Computed values

| Formula | Symmetry | Case | Functional | Remark | Result |
|---|---|---|---|---|---|
| Hf$_{3}$SSe$_{2}$Te$_{3}$ | R3 | sheet, 1-layer slab | DFT-LDA | - | near-Fermi-level density of states (DOS, window half-width ≈ 0.2 eV) 0.245 states/eV per atom |
| Sc$_{3}$AuAl$_{2}$ | - | (110) film, thickness ≈ 10 Å | r2SCAN meta-GGA | - | near-Fermi-level density of states (DOS, window half-width ≈ 0.2 eV) 0.754 states/eV per atom |
| Ni$_{2}$AgIn$_{2}$ | - | (11-20) film, around 9 angstroms thick, outermost silver swapped out for palladium | HSE06 hybrid DFT | doubtful | near-Fermi-level density of states (DOS, window half-width ≈ 0.2 eV) 0.343 states/eV per atom |
| PdIn | P213 | (001) surface, 7.8 Å film | HSE06 hybrid DFT | doubtful | near-Fermi-level density of states (DOS, window half-width ≈ 0.2 eV) 0.249 states/eV per atom |
| SrRuPF | P4/nmm | (100) face, t$_{film}$ = 14.0 Å | r2SCAN meta-GGA | - | near-Fermi-level density of states (DOS, window half-width ≈ 0.2 eV) 0.242 states/eV per atom |
| Sc$_{2}$Au$_{2}$Zn$_{3}$ | - | (100) film, ca. 9 Å thick, in the ordered crystal's own setting, outermost Au sites occupied by Pt | HSE06 hybrid DFT | - | near-Fermi-level density of states (DOS, window half-width ≈ 0.2 eV) 0.382 states/eV per atom |
| TiTaMoIr | F$\bar{4}$3m | (110) face, t$_{film}$ = 8.9 Å | r2SCAN meta-GGA | - | near-Fermi-level density of states (DOS, window half-width ≈ 0.2 eV) 0.656 states/eV per atom |
| V$_{3}$B$_{2}$ | P4/mbm | (100) face, t$_{film}$ = 5.7 Å | DFT-LDA | - | near-Fermi-level density of states (DOS, window half-width ≈ 0.2 eV) 0.936 states/eV per atom |
| ZrRh$_{3}$Ge$_{2}$ | P6$_{3}$/mmc | (10$\bar{1}$0) face, t$_{film}$ = 11.0 Å | vdW-DF3-opt1 | - | near-Fermi-level density of states (DOS, window half-width ≈ 0.2 eV) 0.468 states/eV per atom |
| Ti$_{2}$CrZn | P4/mmm | (110) face, t$_{film}$ = 8.7 Å | vdW-DF2 | - | near-Fermi-level density of states (DOS, window half-width ≈ 0.2 eV) 1.354 states/eV per atom |
| Pb2RuBiO6 | P21/c | (001) surface, 12.5 Å film | DFT (PBEsol) | not the ground state | near-Fermi-level density of states (DOS, window half-width ≈ 0.2 eV) 0.366 states/eV per atom; degree of spin polarisation around E$_{F}$ 7.13 %; largest local magnetic moment (spin contribution) 1.364 μB |
| Ba$_{2}$Pd$_{6}$GaAs | R$\bar{3}$m | (11$\bar{2}$0) face, t$_{film}$ = 9.9 Å | vdW-DF3-opt2 | - | near-Fermi-level density of states (DOS, window half-width ≈ 0.2 eV) 0.604 states/eV per atom |
| MgCu$_{2}$Zn$_{4}$ | R$\bar{3}$m | (0001) face, t$_{film}$ = 12.4 Å | r2SCAN+D3(BJ)-ATM | - | near-Fermi-level density of states (DOS, window half-width ≈ 0.2 eV) 0.285 states/eV per atom |
| NaCl-type CeO | - | (001) face, t$_{film}$ = 14.8 Å | r2SCAN+D3(BJ) | - | near-Fermi-level density of states (DOS, window half-width ≈ 0.2 eV) 1.417 states/eV per atom |
| BaPd$_{2}$Sb$_{2}$ | P4/nmm | (100) face, t$_{film}$ = 9.4 Å | r2SCAN meta-GGA | - | near-Fermi-level density of states (DOS, window half-width ≈ 0.2 eV) 0.505 states/eV per atom |
| Co8Ga | I4/mmm | - | DFT (PBEsol) | - | near-Fermi-level density of states (DOS, window half-width ≈ 0.2 eV) 1.011 states/eV per atom; degree of spin polarisation around E$_{F}$ -58.70 %; isotropic shear modulus μ (Hill approximation) 101.2 GPa; polycrystalline Young's modulus (Hill) 263.9 GPa; elastic constant C$_{11}$ 373.4 GPa; elastic constant C$_{12}$ 113.8 GPa |
| Zn$_{7}$Ga$_{3}$ | P$\bar{1}$ | - | DFT (PBEsol) | - | near-Fermi-level density of states (DOS, window half-width ≈ 0.2 eV) 0.281 states/eV per atom; isotropic shear modulus μ (Hill approximation) 16.76 GPa; polycrystalline Young's modulus (Hill) 46.77 GPa; VRH Poisson's ratio 0.395; isotropic aggregate V$_{P}$ 3.647 km s⁻¹; transverse acoustic velocity v$_{T}$ in polycrystalline form 1.518 km s⁻¹ |
| Sc6Sn2O | Fm-3m | (111) surface, 20.5 Å film | MS-PBEl | - | near-Fermi-level density of states (DOS, window half-width ≈ 0.2 eV) 1.208 states/eV per atom |
| TiSe | P-6m2 | (11-20) surface, 8.4 Å film | DFT (PBEsol) | - | near-Fermi-level density of states (DOS, window half-width ≈ 0.2 eV) 0.789 states/eV per atom |
| HfTiSi | P-62m | (10-10) surface, 18.0 Å film | r2SCAN meta-GGA | - | near-Fermi-level density of states (DOS, window half-width ≈ 0.2 eV) 0.706 states/eV per atom |
| Ba$_{3}$SrCa$_{2}$ | P4/mmm | - | r2SCAN meta-GGA | - | near-Fermi-level density of states (DOS, window half-width ≈ 0.2 eV) 1.619 states/eV per atom |
| MnFeAs | P$\bar{6}$2m | (10$\bar{1}$0) face, t$_{film}$ = 16.1 Å | r2SCAN+rVV10 | - | near-Fermi-level density of states (DOS, window half-width ≈ 0.2 eV) 0.367 states/eV per atom; degree of spin polarisation around E$_{F}$ 30.69 %; largest local magnetic moment (spin contribution) 3.752 μB |
| Au$_{2}$In | I4/mcm | (101) face, t$_{film}$ = 6.8 Å | DFT (PBEsol) | - | near-Fermi-level density of states (DOS, window half-width ≈ 0.2 eV) 0.278 states/eV per atom |
| CrRh$_{2}$ | - | (010) film, ~14 Å thick ({10-10} of the parent hexagonal lattice), outermost Rh replaced by Ir | vdW-DF3-opt2 | - | near-Fermi-level density of states (DOS, window half-width ≈ 0.2 eV) 1.273 states/eV per atom |